Computed values

r2SCAN+rVV10 gives Ba₂AuSb₂ in C2/m, #12 an ε2 at 0.5 eV excluding the intraband (Drude) term of 3.2, an ε2 at 0.75 eV excluding the intraband (Drude) term of 3.4, an ε2 at 1 eV excluding the intraband (Drude) term of 4.0, an ε2 at 1.25 eV excluding the intraband (Drude) term of 9.2, an ε2 at 1.5 eV excluding the intraband (Drude) term of 13 and an ε2 at 2 eV excluding the intraband (Drude) term of 16.

r2SCAN meta-GGA predicts that Ag3Au4Zn2 in C2/m has a plasma frequency ωp of 7.65 eV, a square root of the mean-square Fermi velocity of 12.5 ×10⁵ m/s, a product of resistivity and mean free path of 10.9 ×10⁻¹⁶ Ω m², a lowest free-carrier plasma energy of 7.02 eV, a largest principal plasma frequency of 8.22 eV and a ρλ product along the best axis of 9.40 ×10⁻¹⁶ Ω m².

r2SCAN meta-GGA gives Ba₈IrAgAu₂ in P2/m, #10 an elastic tensor component C46 of -0.9 GPa.

r2SCAN shifted to the HSE06 gap gives NaLiCO₃ in P6̄2m, #189 a refractive index perpendicular to the c axis at 589 nm of 1.57 and a refractive index nc at 589 nm of 1.41.

r2SCAN+rVV10 predicts that Tl2BaSe2 in R-3m has a splitting of the top two valence bands of 1.10 eV.

r2SCAN+U shifted to the HSE06 gap gives CoCr₃(PO₄)₄ in Pm, #6 a calculated absorption threshold measured from the band-gap energy of 0.13 eV, an E_onset (direct absorption, α = 10/μm) of 2.82 eV, a direct absorption coefficient at 589 nm of 0.00 per μm and an ideal solar cell efficiency η (thickness L = 0.5 μm, direct absorption) of 14.9 %.

HSE06 hybrid DFT gives (N2H6)(AsF3)F2 in Ama2 a calculated smallest valence-to-conduction band separation at the same k-point of 6.87 eV and a calculated band gap with SOC of 6.65 eV.

r2SCAN meta-GGA gives SrMg₂Ag₃ in Cmcm, #63 a formation enthalpy of -0.2 eV/atom.

r2SCAN meta-GGA predicts that Nb₃W₄Mo₄ in C2/m, #12 has a Nb 4d partial density of states at the Fermi level per eV per Nb atom of 0.40, a W 5d partial density of states at the Fermi level per eV per W atom of 0.33 and a Mo 4d partial density of states at the Fermi level per eV per Mo atom of 0.36.

r2SCAN+rVV10 gives C8H10ClN3O in P-1 a magnitude of the Cl quadrupole coupling constant of 5.67 MHz and a frequency of the uppermost Cl NQR line of 3.24 MHz.

r2SCAN meta-GGA predicts that K3Mg(CO3)(PO4) in Pmmn has an E_hull of 0.0 meV per atom, a cohesive energy of 5.07 eV/atom and a density of 2.76 g cm⁻³.

r2SCAN meta-GGA predicts that Sr₂Pd₂Cu₁₅ in R3̄m, #166 has an ε2 at 0.5 eV excluding the intraband (Drude) term of 85, an ε2 at 0.75 eV excluding the intraband (Drude) term of 44, an ε2 at 1 eV excluding the intraband (Drude) term of 28, an ε2 at 1.25 eV excluding the intraband (Drude) term of 22, an ε2 at 1.5 eV excluding the intraband (Drude) term of 19 and an ε2 at 2 eV excluding the intraband (Drude) term of 13.

r2SCAN meta-GGA gives CaMg₂Ag₂ in I4/mmm, #139 a modulus of rigidity of 11.2 GPa, an E-modulus of 31.2 GPa, a lateral contraction ratio ν of 0.39, a density of 4.35 g cm⁻³, a bulk modulus (K) of 46.9 GPa and a universal anisotropy index A^U of 9.4.

r2SCAN meta-GGA gives Nb6AlSn in Amm2 a zz component of the Al electric-field-gradient tensor in its principal axis system of 0.63 ×10²¹ V/m², a ηQ(Al) of 0.13, a magnitude of the Al quadrupole coupling constant of 2.22 MHz, a frequency of the uppermost Al NQR line of 0.664 MHz, a zz component of the Sn electric-field-gradient tensor in its principal axis system of -0.91 ×10²¹ V/m² and a ηQ(Sn) of 0.10.

r2SCAN meta-GGA predicts that CaMgPt₄ in F4̄3m, #216 has a ħω_p (intraband, unscreened) of 4.86 eV, a negative of the ratio of the real to the imaginary part of the permittivity at 633 nm of 0.38, an opaque-surface solar absorptance α_sol of 34 %, a visible transmittance T_vis at a film thickness of 10 nm of 26 % and a mean interband ε″ (800–2500 nm) of 39.

r2SCAN+U gives CuCo₂(AsO₄)₂ in P1̄, #2 an E_hull of 0.0 meV per atom and a density of 4.87 g cm⁻³.

r2SCAN+rVV10 shifted to the HSE06 gap predicts that Ba₂Ca₂Sb₂S in I4/mmm, #139 has a refractive index perpendicular to the c axis at 589 nm of 3.56 and a refractive index nc at 589 nm of 3.46.

r2SCAN meta-GGA gives Ba₈Pd₃Au₂ in Cmmm, #65 a ρλ along the worst axis of 37.6 ×10⁻¹⁶ Ω m².

r2SCAN meta-GGA gives IrPdZn₆ in Pmm2, #25 a reflectance (λ = 450 nm) of 52 %, a reflectance (λ = 550 nm) of 56 %, a reflectance (λ = 633 nm) of 62 % and a reflectance (λ = 650 nm) of 63 %.

r2SCAN+U gives Ga₂CrPuO₈ in Cmmm, #65 an energy separation between the spin-up and spin-down valence band maxima of 0.66 eV and an energy separation between the spin-up and spin-down conduction band minima of 1.39 eV.

r2SCAN+rVV10 gives AgBSe₂ in C2/c, #15 a modulus of rigidity of 15.2 GPa, an E-modulus of 38.4 GPa, a lateral contraction ratio ν of 0.27, a density of 5.84 g cm⁻³, a bulk modulus (K) of 12.2 GPa and a universal anisotropy index A^U of 5.9.

r2SCAN shifted to the HSE06 gap gives AuGaCr₄S₈ in F4̄3m, #216 a refractive index in the long-wavelength limit of 3.07, an optical dielectric constant of 9.44, a refractive index at a wavelength of 589 nm of 3.92, an E_onset (direct absorption, α = 1/μm) of 1.64 eV, a calculated absorption threshold measured from the band-gap energy of 0.09 eV and an E_onset (direct absorption, α = 10/μm) of 2.25 eV.

r2SCAN meta-GGA predicts that Sc₃Hf₄TaN₈ in R3̄m, #166 (remark: metallic, and in good metals electrons carry most of the heat) has a Pugh's ductility index (B/G) of 1.43, a longitudinal speed of sound of 6.95 km/s, a transverse speed of sound of 4.18 km/s, an average acoustic velocity of 4.62 km/s, a T_Debye of 613 K and a lower limit of lattice thermal conductivity of 1.7 W/(m K).

r2SCAN+rVV10 predicts that Ba2Sr2Pt in C2/m has a density of states at the Fermi energy including spin-orbit interaction of 0.59 per eV per atom.

r2SCAN meta-GGA predicts that Ti₃Ni₄Al₂ in P3̄m1, #164 has a Ti 3d partial density of states at the Fermi level per eV per Ti atom of 1.03, a Ni 3d partial density of states at the Fermi level per eV per Ni atom of 0.73 and an Al 3p partial density of states at the Fermi level per eV per Al atom of 0.31.

r2SCAN+rVV10 shifted to the HSE06 gap gives C₁₀H₁₀AgBF₄N₄S in P2₁2₁2, #18 a refractive index in the long-wavelength limit of 1.74, an optical dielectric constant of 3.03, a refractive index at a wavelength of 589 nm of 1.78, a long-wavelength refractive-index anisotropy of 0.090, a birefringence Δn at 589 nm of 0.095 and an Abbe value of 24.

r2SCAN meta-GGA predicts that Ba4YMg5 in P4/mmm has a magnetisation μ0M of 0.005 T and a spin polarisation at the Fermi level of -5 %.

r2SCAN meta-GGA gives Hf₄GaBi in I422, #97 an ε2 at 0.5 eV excluding the intraband (Drude) term of 37, an ε2 at 0.75 eV excluding the intraband (Drude) term of 28, an ε2 at 1 eV excluding the intraband (Drude) term of 24, an ε2 at 1.25 eV excluding the intraband (Drude) term of 22, an ε2 at 1.5 eV excluding the intraband (Drude) term of 20 and an ε2 at 2 eV excluding the intraband (Drude) term of 15.

r2SCAN meta-GGA gives Ho₂ZrS₅ in Pnma, #62 a conduction-band effective mass along b of 0.50 m_e, a conduction-band effective mass along c of 1.1 m_e and a me*[100] of 1.6 m_e.

r2SCAN+rVV10 gives Ag₂CdI₄ in I4̄2m, #121 a mean Bader basin volume V_Bader of Ag of 25.3 Å³, a mean Bader basin volume V_Bader of Cd of 23.1 Å³ and a mean Bader basin volume V_Bader of I of 45.7 Å³.

r2SCAN meta-GGA predicts that Sc₅MgZn₆ in Immm, #71 has a zz component of the Mg electric-field-gradient tensor in its principal axis system of -0.43 ×10²¹ V/m², a ηQ(Mg) of 0.16, a magnitude of the Mg quadrupole coupling constant of 2.07 MHz and a frequency of the uppermost Mg NQR line of 0.619 MHz.

r2SCAN meta-GGA predicts that Hf₄CAs₂N in P3̄m1, #164 has a zz component of the C electric-field-gradient tensor in its principal axis system of 0.20 ×10²¹ V/m², a ηQ(C) of 0.00, a zz component of the As electric-field-gradient tensor in its principal axis system of 0.03 ×10²¹ V/m², a zz component of the N electric-field-gradient tensor in its principal axis system of -0.57 ×10²¹ V/m², a ηQ(N) of 0.00 and a magnitude of the N quadrupole coupling constant of 0.283 MHz.